Simulation summary

## H2 dissociation (H2* → 2 H*) on Mo(110) with 2.9 preadsorbed (CH3)3CN per nm², slab area 1.75 × 10⁻¹⁴ cm² per cell
optB88-vdW//rev-vdW-DF2 results
remark: the same calculation in rev-vdW-DF2 missed its lab check on clean surfaces' barriers
reverse activation barrier from the separately adsorbed products: 1.21 eV
saddle-point energy with respect to the gaseous reactant: -0.25 eV

## cleavage of SiH* to H* + Si* on Ru(0001) with a preadsorbed F adlayer of areal density 11.8 nm⁻², slab area 1.02 × 10⁻¹⁴ cm² per cell
rev-vdW-DF2 results
remark: this method missed its lab check on clean surfaces' barriers; only an estimate, as no saddle converged
reverse activation barrier from the separately adsorbed products: 0.35 eV
TS energy shift, covered minus clean surface, gas-referenced: 1.79 eV

## reaction Ir(acac)3* → Ir(CH3C(O)CC(CH3)O)(acac)2* + H* on Ir(111) precovered with 15.5 Si per nm², 1.61 nm² cell, acac: acetylacetonate
rev-vdW-DF2 results
remark: this method missed its lab check on clean surfaces' barriers; an adsorbed state may be short-lived
reverse activation barrier from the separately adsorbed products: 2.29 eV

## reaction H2O* + O* → 2 OH* on Si-terminated tetragonal MoSi2(112) precovered with 14.5 O per nm², slab area 1.24 × 10⁻¹⁴ cm² per cell
optB88-vdW//rev-vdW-DF2 results
remark: the same calculation in rev-vdW-DF2 missed its lab check on clean surfaces' barriers; the surface itself rearranges; the layer rearranges into a lower form than its reference; the layer has a lower arrangement that the search missed; may include a further rebuilding of the surface
reverse activation barrier from the separately adsorbed products: 0.24 eV

## H2 dissociation (H2* → 2 H*) on Rh(111) with 3.0 preadsorbed PF3 per nm², slab area 1.01 × 10⁻¹⁴ cm² per cell
optB88-vdW//rev-vdW-DF2 results
remark: the same calculation in rev-vdW-DF2 missed its lab check on clean surfaces' barriers
reverse activation barrier from the separately adsorbed products: 0.52 eV
saddle-point energy with respect to the gaseous reactant: -0.37 eV
TS energy shift, covered minus clean surface, gas-referenced: -0.02 eV

## CH3CHCH2* decomposition to CH2CHCH2* + H* over Co/Si-terminated CoSi(100) with 15.4 atoms/nm² of predeposited silicon, slab area 1.17 × 10⁻¹⁴ cm² per cell
rev-vdW-DF2 results
remark: this method missed its lab check on clean surfaces' barriers; the surface itself rearranges; the layer rearranges into a higher form than its reference, and a lower one may exist; the barrier may be too high, as the path starts above the reactants' lowest state
reverse activation barrier from the separately adsorbed products: 1.82 eV

## reaction Ni(CH2CHCH2)(Cp)* → Ni(cyclo[CCHCHCHCH])(CH2CHCH2)* + H* on Al/Ni-terminated NiAl(110) precovered with 3.2 I per nm², slab area 0.94 × 10⁻¹⁴ cm² per cell
optB88-vdW//rev-vdW-DF2 results
remark: the same calculation in rev-vdW-DF2 missed its lab check on clean surfaces' barriers; the layer rearranges into a higher form than its reference, and a lower one may exist
reverse activation barrier from the separately adsorbed products: 1.33 eV

## reaction SiH4* → SiH3* + H* on Si-terminated CoSi2(111) precovered with 3.6 CO per nm², slab area 1.12 × 10⁻¹⁴ cm² per cell
RPBE//rev-vdW-DF2 results
reverse activation barrier from the separately adsorbed products: 1.02 eV
saddle-point energy with respect to the gaseous reactant: 0.92 eV

## reaction AlH(CH3)2* → Al(CH3)2* + H* on Al-terminated θ-CuAl2(001) precovered with 2.2 acac per nm², 1.83 nm² cell, acac: acetylacetonate
rev-vdW-DF2 results
remark: this method missed its lab check on clean surfaces' barriers; the surface itself rearranges; the layer has a lower arrangement that the search missed; counts from the reactant's rearranged layer
reverse activation barrier from the separately adsorbed products: 0.46 eV

## the reaction ScBr* → Sc* + Br* on Al/Sc-terminated Al3Sc(111) precovered with 12.1 N per nm², 1.16 nm² cell
r2SCAN+rVV10//rev-vdW-DF2 results
remark: the same calculation in rev-vdW-DF2 missed its lab check on clean surfaces' barriers; the surface itself rearranges; the layer rearranges into a higher form than its reference, and a lower one may exist; the layer rearranges into a lower form than its reference; an adsorbed state may be short-lived; the layer has a lower arrangement that the search missed; the barrier may be too high, as the path starts above the reactants' lowest state; the saddle has no imaginary mode on a rigid slab; may include a further rebuilding of the surface
reverse activation barrier from the separately adsorbed products: 0.58 eV

## fragmentation of adsorbed SiH4 into adsorbed SiH3 and one hydrogen adatom on the Si-terminated (111) face of C54 TiSi2 precovered with bromine at an areal density of 8.8 atoms/nm², slab area 1.36 × 10⁻¹⁴ cm² per cell
r2SCAN+rVV10//rev-vdW-DF2 results
remark: the same calculation in rev-vdW-DF2 missed its lab check on clean surfaces' barriers; the surface itself rearranges; an adsorbed state may be short-lived; the layer has a lower arrangement that the search missed; the barrier may be too high, as the path starts above the reactants' lowest state; counts from the reactant's rearranged layer; the top may be too high, as its layer is in a higher form than the reactant's; the search may have missed a lower arrangement of the layer; may include a further rebuilding of the surface; the layer is metastable
reverse activation barrier from the separately adsorbed products: 0.74 eV